Calculated properties

When dissociative electron ionisation of an isolated SnH molecule into Sn⁺, neutral H and 2 outgoing electrons is calculated with PBE0-D3(BJ)//ωB97X-D3(BJ) (remark: not checked against measurements), the thermochemical threshold at 0 K is 9.62 eV.
We ran PBE0-D3(BJ)//ωB97X-D3(BJ) on the gas-phase reaction e + AlH₃(NH₃) → AlH₂(NH₃) + H⁺ + 2e (remark: not checked against measurements) and found that its thermochemical threshold at 0 K is 17.16 eV.
We ran B2GP-PLYP-D3(BJ)//ωB97X-D3(BJ) on the gas-phase ion-pair formation e⁻ + GeMe(OH)2 → GeMe(OH)⁺ + OH⁻ + e⁻ (remark: not checked against measurements) and found that its thermochemical threshold at 0 K is 9.42 eV.
We ran B2GP-PLYP-D3(BJ)//ωB97X-D3(BJ) on the gas-phase dissociative ionization e⁻ + SiMe2I2 → SiMeI2⁺ + CH3 + 2 e⁻ (remark: not checked against measurements) and found that its thermochemical threshold at 0 K is 10.59 eV.
We ran CCSD(T)//ωB97X-D3(BJ) on the gas-phase dissociative ionization e⁻ + GaH(OMe) → GaH + OCH3⁺ (rearranged) + 2 e⁻ (remark: not checked against measurements) and found that its thermochemical threshold at 0 K is 9.50 eV.
We ran ωB97M-V//ωB97X-D3(BJ) on the gas-phase dissociative electron attachment e⁻ + PH(NHMe)2 → P(NHMe)2⁻ + H (remark: not checked against measurements) and found that its thermochemical threshold at 0 K is 2.77 eV.
When the reaction RuOF₃(g) + e⁻ → RuF₃(g) + O⁻(g) is calculated with CCSD(T)//ωB97X-D3(BJ) (remark: not checked against measurements; some of this molecule's thresholds have a large triples correction), the thermochemical threshold at 0 K is 2.65 eV.
When the gas-phase dissociative electron attachment e⁻ + nBuNH2 → NH2CH2CH2⁻ + C2H5 (parent molecule: butylamine) is calculated with CCSD(T)//ωB97X-D3(BJ) (remark: not checked against measurements), the thermochemical threshold at 0 K is 3.45 eV.
When the polar dissociation of an isolated SbH₂(NCO) molecule to SbH(NCO)⁺ and H⁻ by electron impact is calculated with ωB97M-V//ωB97X-D3(BJ) (remark: not checked against measurements), the thermochemical threshold at 0 K is 10.19 eV.
We ran ωB97M-V//ωB97X-D3(BJ) on CoI(g) + e⁻ → Co(g) + I⁻(g) (remark: not checked against measurements) and found that its thermochemical threshold at 0 K is 0.01 eV.
When the gas-phase dissociative electron attachment e⁻ + GeEt3 → GeEt2 + C2H5⁻ is calculated with CCSD(T)//ωB97X-D3(BJ) (remark: not checked against measurements), the thermochemical threshold at 0 K is 2.19 eV.
We ran B2GP-PLYP-D3(BJ)//ωB97X-D3(BJ) on the gas-phase dissociative electron attachment e⁻ + AlMe(Me-amd) → Al(Me-amd) + CH3⁻ (Me-amd: N,N'-dimethylacetamidinato) (remark: not checked against measurements) and found that its thermochemical threshold at 0 K is 2.07 eV.
We ran B2GP-PLYP-D3(BJ)//ωB97X-D3(BJ) on the gas-phase ion-pair formation e⁻ + Ge(SiMe3)Cl3 → GeCl3⁻ + SiMe3⁺ + e⁻ (remark: not checked against measurements) and found that its thermochemical threshold at 0 K is 5.83 eV.
We ran r2SCAN-D4//ωB97X-D3(BJ) on the gas-phase ion-pair formation e⁻ + CoOBr2 → CoBr2⁺ + O⁻ + e⁻ (remark: not checked against measurements; a ground state's spin is unsure) and found that its thermochemical threshold at 0 K is 11.01 eV.
We ran PBE0-D3(BJ)//ωB97X-D3(BJ) on the gas-phase dissociative electron attachment e⁻ + InEt3 → InEt2 + C2H5⁻ (remark: not checked against measurements) and found that its thermochemical threshold at 0 K is 2.69 eV.
When the reaction IrH₂Cl₂(g) + e⁻ → IrH₂Cl(g) + Cl⁻(g) is calculated with r2SCAN-D4//ωB97X-D3(BJ) (remark: not checked against measurements), the thermochemical threshold at 0 K is 0.11 eV.
We ran PBE0-D3(BJ)//ωB97X-D3(BJ) on the gas-phase dissociative ionization e⁻ + BMe2Br → BMeBr⁺ + CH3 + 2 e⁻ (remark: not checked against measurements) and found that its thermochemical threshold at 0 K is 11.05 eV.
When the gas-phase dissociative electron attachment e⁻ + Co(NH2) → Co⁻ + NH2 is calculated with B2GP-PLYP-D3(BJ)//ωB97X-D3(BJ) (remark: not checked against measurements), the thermochemical threshold at 0 K is 1.44 eV.
When the gas-phase dissociative ionization e⁻ + NiH2 → NiH + H⁺ + 2 e⁻ is calculated with PBE0-D3(BJ)//ωB97X-D3(BJ) (remark: not checked against measurements; a ground state's spin is unsure), the thermochemical threshold at 0 K is 15.59 eV.
We ran B2GP-PLYP-D3(BJ)//ωB97X-D3(BJ) on the gas-phase dissociative electron attachment e⁻ + CuCp(PH3) → Cu(PH3)⁻ (as loosely held pieces) + Cp (remark: not checked against measurements) and found that its thermochemical threshold at 0 K is 3.09 eV.
When the reaction TiCl₃(NCO)(g) + e⁻ → TiCl₃(g) + NCO⁺(g) + 2e⁻ is calculated with PBE0-D3(BJ)//ωB97X-D3(BJ) (remark: not checked against measurements), the thermochemical threshold at 0 K is 15.70 eV.
When the reaction BO₂(g) + e⁻ → BO(g) + O⁻(g) is calculated with B2GP-PLYP-D3(BJ)//ωB97X-D3(BJ) (remark: not checked against measurements), the thermochemical threshold at 0 K is 4.03 eV.
When the gas-phase reaction e + SiF₂I → SiF₂ + I⁺ + 2e is calculated with CCSD(T)//ωB97X-D3(BJ) (remark: not checked against measurements), the thermochemical threshold at 0 K is 11.32 eV.
When the gas-phase dissociative ionization e⁻ + OEt → MeCHO + H⁺ + 2 e⁻ (parent molecule: ethoxyl radical) is calculated with PBE0-D3(BJ)//ωB97X-D3(BJ) (remark: not checked against measurements; a structure keeps a stray imaginary mode), the thermochemical threshold at 0 K is 14.45 eV.
We ran B2GP-PLYP-D3(BJ)//ωB97X-D3(BJ) on gas-phase dissociative attachment (e + CuCl(C₂H₄) → C₂H₄ + CuCl⁻) (remark: not checked against measurements) and found that its thermochemical threshold at 0 K is 0.44 eV.
When the gas-phase dissociative ionization e⁻ + Sn(iPr)(NMe2)2 → Sn(NMe2)2 + iPr⁺ + 2 e⁻ is calculated with ωB97M-V//ωB97X-D3(BJ) (remark: not checked against measurements), the thermochemical threshold at 0 K is 7.89 eV.
We ran r2SCAN-D4//ωB97X-D3(BJ) on the gas-phase dissociative ionization e⁻ + TiCp → Ti + Cp⁺ + 2 e⁻ (remark: not checked against measurements; a ground state's spin is unsure) and found that its thermochemical threshold at 0 K is 12.27 eV.
We ran r2SCAN-D4//ωB97X-D3(BJ) on loss of neutral AsH₃ on electron ionization of gas-phase In(AsH₃) to leave In⁺ and 2 free electrons (remark: not checked against measurements) and found that its thermochemical threshold at 0 K is 6.03 eV.
We ran r2SCAN-D4//ωB97X-D3(BJ) on the gas-phase reaction e + AlH₂I → AlH₂ + I⁺ + 2e (remark: not checked against measurements) and found that its thermochemical threshold at 0 K is 13.93 eV.
We ran r2SCAN-D4//ωB97X-D3(BJ) on gas-phase Ni(CO)₂⁺ production via e⁻ + Ni(CO)₂(N₂) → Ni(CO)₂⁺ + N₂ + 2e⁻ (remark: not checked against measurements; the double hybrid and the other functionals disagree) and found that its thermochemical threshold at 0 K is 9.19 eV.
When the gas-phase ion-pair formation e⁻ + GaCl(OH)2 → Ga(OH)2⁺ + Cl⁻ + e⁻ is calculated with PBE0-D3(BJ)//ωB97X-D3(BJ) (remark: not checked against measurements), the thermochemical threshold at 0 K is 8.50 eV.
We ran PBE0-D3(BJ)//ωB97X-D3(BJ) on the gas-phase dissociative ionization e⁻ + SiH2=NH → SiH2N⁺ (rearranged) + H + 2 e⁻ (parent molecule: silanimine) (remark: not checked against measurements) and found that its thermochemical threshold at 0 K is 11.74 eV.